At the PBE+SOC level, HfWSi4 (Amm2) shows a mean density of states in a window of roughly ±0.2 eV centred on EF of 0.580 states/eV per atom. According to WC, 2H-silver has a mean density of states in a window of roughly ±0.2 eV centred on EF of 0.285 states/eV per atom and a ⟨vF⟩ of 13.39 10⁵ m/s. At the PBE+D4 level, L12 LuAl3 (Pm-3m) (on the lattice of LuGa3) (remark: doubtful) shows a mean density of states in a window of roughly ±0.2 eV centred on EF of 0.353 states/eV per atom. According to PBE, HfZr2N3 (P-3m1) (uniaxial [0001] strain of +2.25%) has a mean density of states in a window of roughly ±0.2 eV centred on EF of 0.322 states/eV per atom, an E_strained − E_unstrained of 5.559 meV per atom and a uniaxial stress (+ tensile, − compressive) of 6.806 GPa.